First-principles data

At the PET-MAD-S 1.6 (machine-learned potential) level, RbIn2IBr2 (I4/mmm) shows a volume of 41.0 Å³ per atom.